Simulation summary

crystal; space group; functional; result
GaTeCl; Pnnm; r2SCAN+rVV10; "⟨ħω_LO⟩ 22 meV; static relative permittivity ε_s entering the polaron model 8.8"
Li2ThN2; P-3m1; r²SCAN; E_f -1.2 eV per atom